We ran r2SCAN meta-GGA on Hf5AlPb2 (I4/mcm) and found that its shortest Al–Al bond length is 2.78 Å, its shortest Hf–Hf bond length is 2.78 Å, its shortest Hf–Al distance is 2.87 Å and its shortest Hf–Pb distance is 2.94 Å.

When HfTiPd₄Zn₂ (P4/mmm, #123) is calculated with r2SCAN meta-GGA, the shortest Pd–Zn distance is 2.68 Å, the shortest Ti–Pd distance is 2.68 Å and the shortest Hf–Pd distance is 2.75 Å.

We ran r²SCAN+U on Ba₄Pu₃O₁₀ (C2/m, #12) and found that its shortest Pu–O distance is 2.21 Å and its shortest Ba–O distance is 2.53 Å.

We ran r2SCAN meta-GGA on HfZr5Al3 (P63/mcm) and found that its shortest Zr–Al distance is 2.81 Å, its shortest Hf–Hf bond length is 2.96 Å and its shortest Zr–Zr bond length is 2.96 Å.

We ran r²SCAN+rVV10 on CdS (Pmmn, #59) and found that its shortest Cd–S distance is 2.50 Å.

When PtCu₅Au₄ (P4/mmm, #123) is calculated with r2SCAN meta-GGA, the shortest Pt–Cu distance is 2.61 Å and the shortest Cu–Au distance is 2.69 Å.

We ran r²SCAN+rVV10 on CaAl₂Br₈ (C2/c, #15) and found that its shortest Al–Br distance is 2.26 Å and its shortest Ca–Br distance is 2.89 Å.

When Nb₂FeB₂ (Cmmm, #65) is calculated with r2SCAN meta-GGA, the shortest B–B bond length is 1.81 Å, the shortest Fe–B distance is 2.38 Å and the shortest Nb–B distance is 2.40 Å.

When PdAu₅Zn₆ (Cmmm, #65) is calculated with r2SCAN meta-GGA, the shortest Pd–Zn distance is 2.65 Å and the shortest Au–Zn distance is 2.67 Å.

We ran r2SCAN meta-GGA on Rh5AuIn4 (P4/mmm) and found that its shortest Rh–In distance is 2.70 Å and its shortest Rh–Au distance is 2.79 Å.

When Pd₂TiSi (Cmcm, #63) is calculated with r2SCAN meta-GGA, the shortest Pd–Si distance is 2.42 Å and the shortest Ti–Si distance is 2.68 Å.

When Ba5Ge2Br2 (Cmce) is calculated with r²SCAN+rVV10, the shortest Ba–Ge distance is 3.25 Å and the shortest Ba–Br distance is 3.32 Å.

When Ag₅Zn₄Sn (P4/mmm, #123) is calculated with r2SCAN meta-GGA, the shortest Ag–Zn distance is 2.72 Å and the shortest Sn–Sn bond length is 3.04 Å.

When Ce₄N₂S₃ (C2/m, #12) is calculated with r2SCAN meta-GGA, the shortest Ce–N distance is 2.24 Å and the shortest Ce–S distance is 2.88 Å.

When Pd₂CuAg (R3̄m, #166) is calculated with r2SCAN meta-GGA, the shortest Pd–Cu distance is 2.60 Å and the shortest Ag–Ag bond length is 2.78 Å.

When Ta₃Sn (P4/mmm, #123) is calculated with r2SCAN meta-GGA, the shortest Ta–Sn distance is 2.91 Å and the shortest Ta–Ta bond length is 2.91 Å.

We ran r²SCAN+U on ZnMnIn₂O₆ (R3, #146) and found that its shortest Mn–O distance is 1.90 Å, its shortest Zn–O distance is 2.00 Å and its shortest In–O distance is 2.11 Å.

We ran r2SCAN meta-GGA on LiCuPuS3 (P21/m) and found that its shortest Cu–S distance is 2.28 Å, its shortest Li–S distance is 2.53 Å and its shortest Pu–S distance is 2.67 Å.

When Sr₃Ni₂CmO₈ (Amm2, #38) is calculated with r²SCAN+U, the shortest Ni–O distance is 1.90 Å, the closest curium–oxygen separation is 2.39 Å and the shortest Sr–O distance is 2.44 Å.

When NaZn₂(SeO₃)₂(OH) (Pnma, #62) is calculated with r2SCAN meta-GGA, the shortest H–O distance is 0.97 Å, the shortest Se–O distance is 1.70 Å, the shortest Zn–O distance is 2.03 Å and the shortest Na–O distance is 2.29 Å.

We ran r²SCAN+rVV10 on Cs₂Th(SH)₂S₂ (P1̄, #2) and found that its shortest H–S distance is 1.35 Å, its shortest Th–S distance is 2.74 Å and its shortest Cs–S distance is 3.60 Å.

We ran r2SCAN meta-GGA on Cs₆Au₄H (P4/mnc, #128) and found that its shortest Cs–H distance is 2.86 Å and its shortest Au–Au bond length is 2.90 Å.

We ran r2SCAN meta-GGA on BaMgAsH (P3m1, #156) and found that its shortest Mg–H distance is 1.92 Å, its shortest Ba–H distance is 2.64 Å and its shortest Mg–As distance is 2.64 Å.

When La₆Zr₈F₄₇ (C2, #5) is calculated with r2SCAN meta-GGA, the shortest Zr–F distance is 2.00 Å and the shortest La–F distance is 2.31 Å.